{"formula": "SnTl2GeP4", "sg": "Fmm2", "xc": "HSE", "remark": "doubtful: it includes the strain energy of another functional's geometry", "E_f [eV atom⁻¹]": 0.18}
{"formula": "NbW5Mo2", "sg": "I4/mmm", "xc": "MS-B86bl", "DOS within ~0.4 eV of EF [states/eV per atom]": 0.449}
{"formula": "NdAlSi2", "sg": "P-3m1", "xc": "BLYP+U+SOC", "computed band gap [eV]": 0.00}
{"formula": "Fe3Al2Si4", "sg": "Cmcm", "xc": "r²SCAN+rVV10", "remark": "doubtful: it includes the strain energy of another functional's geometry", "E_f [eV atom⁻¹]": -0.27}